We ran LDA on Y2LuScTa4O16 (C2) and found that its average distance d_avg from Sc to the 8 nearest atoms is 2.240 Å and its average distance d_avg from Lu to the 8 nearest atoms is 2.287 Å.